Calculated properties

The reaction Si-C + CH3OH → Si-OCH3 + H-C of one molecule with one Si-C bond in amorphous SiBCN (hydrogen content 8 at.%, cell composition Si₂₈B₂₄N₅₄C₈H₁₀) (one 1.82 Å bond picked for low TS energy, with 3 N and 1 C on the attacked Si and 1 B and 2 Si on the leaving C, whose other bonds make 106° and 133° with the reacting bond) was studied in r²SCAN on r²SCAN+rVV10 geometries (remark: the same calculation in r2SCAN+rVV10 missed its lab check on reaction energies; the glass is a bond-switching model; other bonds change too; this glass's gap and easiest reactions may be those of defects; the attacked bond doesn't fully break; counted from a lower form of the glass), where its reaction energy (from the free gas and the empty glass, negative if favourable) equals -0.54 eV.

Within G0W0@ωB97X-D3(BJ)//ωB97X-D3(BJ), gaseous GeCl(OMe) (name: chloro(methoxo)germanium) is found to have a binding energy of occupied level 1 (counted from the highest, with levels of like energy grouped) of 10.4 eV, a binding energy of occupied level 2 (counted from the highest, with levels of like energy grouped) of 11.2 eV, a binding energy of occupied level 3 (counted from the highest, with levels of like energy grouped) of 11.5 eV, a binding energy of occupied level 4 (counted from the highest, with levels of like energy grouped) of 11.9 eV, a binding energy of occupied level 5 (counted from the highest, with levels of like energy grouped) of 14.7 eV and a binding energy of occupied level 6 (counted from the highest, with levels of like energy grouped) of 15.7 eV.

The band of the umbrella of SiH3 bonded to C (mixed with the antisymmetric deformation of SiH3 bonded to C; one mode per cell) at the reacting site after the step SiH4(g) → SiH3* + H* (at the two atoms of one dimer (bare Si and bare C)) on Si(001)-2×1 surface without adsorbates (A_cell = 2.4 nm²) was studied in rev-vdW-DF2 (remark: another conformer than in r2SCAN+rVV10; the product may have lower forms), where its harmonic wavenumber equals 893 cm-1.

a shorted capacitor of tetragonal (P4mm) PbTiO3 (001) between Au(001) electrodes (16 cation planes thick, ending in TiO2 below and PbO above, fcc Au strained to fit the film, abrupt single-domain model, polarized toward the top interface) was studied in r²SCAN+rVV10 (remark: not checked against measurements; the electrode is strained by up to 5.7%), where its out-of-plane polarization in the film's middle as a share of the bulk's equals 84 %.

Within HSE06, a near-interface V_Si at SiO₂/4H-SiC(11̄00) (1.0 Å deep in the 4H-SiC at interface 1, bonded to 3 C atoms and 1 O atoms) (remark: one site in one model; the defect moves or rebonds away from this site; includes a wider rearrangement of the stack; this method missed its lab check) is found to have a vertical level above valence band of 4H-SiC (charge 0 to -1) of 2.86 eV, a relaxation energy after the vertical transition (charge 0 to -1) of 0.60 eV, a vertical level above valence band of 4H-SiC (charge -1 to 0) of 1.64 eV, a relaxation energy after the vertical transition (charge -1 to 0) of 0.63 eV and a mass-weighted displacement ΔQ between the charge states (0/-1) of 1.3 amu^½ Å.

Within DD-PBE0 on HSE06 geometries, S on Ge's site next to Si on Ge's site in diamond-cubic Ge (Fd-3m) (at the measured lattice, charge +1, spin 1/2, about Cs symmetry, nucleus: S with 1 Si at 2.26 Å and 2 Ge at 2.45 Å, part of the defect, 2.97 Å from the atom with the most spin) (remark: the isotropic part lacks core polarization) is found to have an isotropic ³³S hyperfine coupling a of 125 MHz and an axial ³³S hyperfine coupling b (A∥ = a + 2b) of 6.68 MHz.

Within PBEsol ΔSCF on r²SCAN+rVV10 geometries, a C atom (in a molecule with no bond to the surface; bonded to H, 2 C and Ru; one of 10 alike) of intact adsorbed RuCp2 on amorphous InGaZnO₄ bearing 6.9 OH groups per square nanometer (coverage 0.86 × 10¹⁴ cm⁻²) (remark: not checked against measurements; one small patch, and a learned potential made the glass; the surface is metastable, as it has a lower form) is found to have a core-level C 1s binding-energy shift (relative to C bonded to H, 2 C and Ru in gaseous RuCp2) of -0.55 eV.

anatase TiO2 with 1 Y for Ti and 1 V for Ti in 16 formula units (lowest arrangement found, stress-free) was studied in PBEsol (remark: the same calculation in r2SCAN+rVV10 missed its lab check; the rutile cell can't hold a distortion that may lower it; these methods wrongly put other TiO2 phases below rutile), where its energy relative to the rutile phase equals -50.2 meV per formula unit.

the reaction Ir(CH2CHCH2)2* + O* → Ir(CH2CHCH2)(CH2CHCH)* + OH* on Ir(111) was studied in optB88-vdW//rev-vdW-DF2 (remark: the same calculation in rev-vdW-DF2 missed its lab check), where its activation barrier from the separately adsorbed reactants equals 1.18 eV.

Within RPBE on r²SCAN+rVV10 geometries, one Ta atom on free-standing pristine monolayer 1H-WSe2, at 2% biaxial tension (remark: the same calculation in r2SCAN+rVV10 missed its lab check; the top is a crossing of two electronic states) is found to have an energy relative to the free atom (at the transition state for passing through) of -0.99 eV.

Within r²SCAN with semicore states, an In atom (bonded to 6 O at 2.10 to 2.58 Å) in a-InGaZnO (In:Ga:Zn = 2:1:2) (melt-quench model no. 6, without defects) (remark: such values missed their lab check, which had only other elements; a learned potential made the glass) is found to have a quadrupole coupling C_Q of ¹¹⁵In of 175 MHz.

Within r²SCAN+rVV10, Si₀.₅Ge₀.₅(100) with the buckled-dimer p(2×2) reconstruction, originally bare, with an adsorbed F density of 13.1 atoms nm⁻² (A = 1.23 nm² per surface cell) (remark: a rebuilt layer, which a real surface needn't reach; one random arrangement of the alloy) is found to have a number of broken back bonds in the cell of 13.

Within PBEsol (partly with r²SCAN force constants) + T-matrix and Boltzmann transport, H on Se's site in zinc-blende ZnSe (F-43m) (charge +1, H relaxed off the site, no free-carrier scattering, 1e20 defects/cm³) (remark: the same calculation in r2SCAN missed its lab check on dopants that give free carriers; the defect's scattering is probably a little low) is found to have a lattice thermal conductivity at 300 K (with only the defect's force-constant change) of 9.10 W/(m K).

The band of the scissor of CH2 bonded to C and three Ru (one mode per cell) at the reacting site after the step ZnEt2 → ZnEt* + Et* on clean Ru(0001) (A_cell = 1.0 nm²) was studied in rev-vdW-DF2 (remark: not checked against measurements; the product may have lower forms), where its infrared intensity (per cell, field normal to the surface) equals 0.0 km/mol.

Within r²SCAN, the (011̄2) face of TaN (tantalum mononitride) (P6̄m2) (WC-type structure, 16.3 Å slab, cut between atomic planes 0.42 Å apart, with N outermost on one side and Ta on the other, reconstructed in a cell of 2.94 × 11.69 Å, on the side cut with N outermost, for the N atom 1.18 Å below the outermost atom) (remark: r2SCAN probably overstates the clean faces' magnetism) is found to have a Bader charge of -1.68 e, a shortest N-Ta distance of 2.203 Å and an atomic magnetic moment of 0.00 μB.

Within PBEsol, zinc replacing nickel at a Σ9 (221)/[11̄0] symmetrical tilt grain boundary in NiAl with the CsCl structure (solute coverage of 1.35 nm⁻²) (remark: not checked against measurements; a lower structure may exist) is found to have a segregation energy from the same sort of site in bulk NiAl (negative if bound) (most stable site) of -0.76 eV.

A complex of gallium-site magnesium and gallium-site aluminum in beta-gallia (charge 0, spin 1/2, on the Ga site with 6 O at a mean 2.00 Å and the Ga site with 6 O at a mean 2.00 Å, about C1 symmetry, nucleus: O with 1 Ga at 1.93 Å, 1 Al at 2.00 Å and 1 Mg at 2.17 Å, with the most spin) was studied in r²SCAN on HSE06 geometries, where its quadrupole coupling eQVzz/h of ¹⁷O equals -10.6 MHz and its net spin on the atom (in its Voronoi cell) equals 0.702 electrons.

Within r²SCAN+rVV10, O_i near the a-HfO₂/1L-MoS₂ interface (0.1 Å into the monolayer MoS2 from interface 1, bonded to 1 S at charge 0, bonded to 1 H + 1 Hf at charge -2) (remark: one site in one model; a metastable level in HSE06; the defect moves or rebonds away from this site; the same calculation in HSE06 missed its lab check) is found to have a transition level above valence band of monolayer MoS2 (-1/-2) of 0.58 eV.

the second transition state in the aqueous cleavage of the Ge-O bond of Ge(OGeH3)(OH)2-OGeH3 (a cluster model of GeO2) by OH⁻ (3 further explicit waters, etchant at 1 mol/L, associative path; at this point: Ge-O breaks) was studied in B3LYP-D4/C-PCM, where its Ge-O distance (bond to the leaving group) equals 2.592 Å and its magnitude of the imaginary frequency equals 111 cm-1.

the reaction Co(acac)2* → Co(CH3C(O)CHC(CH2)O)(acac)* + H* on Al/Co-terminated CoAl(110) (acac: acetylacetonate) was studied in optB88-vdW//rev-vdW-DF2 (remark: the same calculation in rev-vdW-DF2 missed its lab check; the program warned about an electronic state), where its activation barrier from the adsorbed reactant equals 0.58 eV.

Within HSE06, a complex of silicon-site zirconium and silicon-site aluminum in low quartz (silicon dioxide) (M_tot = 2 μ_B at q = +1, M_tot = 1 μ_B at q = 0, metastable state at q = 0) (remark: it has rearranged away from the named sites; the same atoms are lower as another defect) is found to have a transition level above valence band (+1/0) of 0.28 eV and a transition level below conduction band (+1/0) of 7.54 eV.

the reaction Mo(CH2CHCH2)Cp(CO)2* + H* → Mo(CH2CHCH2)(CO)2* + CpH* on Mo(110) precovered with 11.4 H per nm² (lateral cell area: 1.75 nm²) was studied in rev-vdW-DF2 (remark: this method missed its lab check on clean surfaces' barriers; an adsorbed state may be short-lived; the barrier may be too high, as the path starts above the reactants' lowest state; only an estimate, as no saddle converged), where its activation barrier from the separately adsorbed reactants equals 3.03 eV.

Within TASK on r²SCAN geometries, rutile GeO₂ (P42/mnm) doped with Mo on 2.08% of the Ge sites (7.5×10²⁰ cm⁻³) (neutral dopants arranged periodically, fixed undoped r2SCAN cell, without spin-orbit interaction) (remark: not checked against measurements) is found to have a calculated mean energy of the second-lowest majority-spin impurity band in the gap (above the valence band edge) of 2.25 eV, a calculated bottom of the second-lowest majority-spin impurity band in the gap (above the valence band edge) of 2.25 eV, a calculated top of the second-lowest majority-spin impurity band in the gap (above the valence band edge) of 2.26 eV, a filling of the second-lowest majority-spin impurity band in the gap of 100 %, a share on Mo of the second-lowest majority-spin impurity band in the gap of 71 % and a share on Mo's neighbors of the second-lowest majority-spin impurity band in the gap of 21 %.

Within LDA, monoclinic (P21/c) HfO2 with Y on 9.38% of the cation sites and V on 9.38% of the cation sites (stress-free, one quasi-random Hf26Y3V3O64 cell) (remark: not checked against measurements) is found to have an energy relative to the polar Pca21 phase of -21.5 meV per formula unit.